{"formula": "the gas-phase dissociative ionization e⁻ + Te(NHMe)(NEtMe) → Te(NEtMe)⁺ + NHMe + 2 e⁻", "xc": "ωB97M-V//ωB97X-D3(BJ)", "remark": "not checked against measurements; a ground state's spin is unsure; spin-contaminated", "thermochemical threshold energy at 0 K [eV]": 9.38}
{"formula": "aqueous-phase scission of the silicon–nitrogen bond in SiF3-NHSi(CH3)3 (a molecular model for SiCN) by the OH⁻ ion", "case": "with 3 extra explicit water molecules and 1 M etchant, via an associative route", "xc": "ωB97M-V/SMD//B3LYP-D4", "remark": "this method missed its lab check", "electronic energy of the third intermediate relative to the separated reactants (adduct) [kJ/mol]": -113.1, "electronic energy of the fourth transition state relative to the separated reactants (Si-N breaks) [kJ/mol]": -103.4, "electronic energy of the product complex relative to the separated reactants [kJ/mol]": -171.2}